- ordered Mg₀.₅Zn₀.₅Se [P4̄m2, No. 115], vanadium-on-Mg substitution, ordered alloy: r²SCAN+rVV10 Q_Bader(V), q = +2 1.49 e, Q_Bader(V), q = +1 1.43 e, Q_Bader(V), q = 0 1.24 e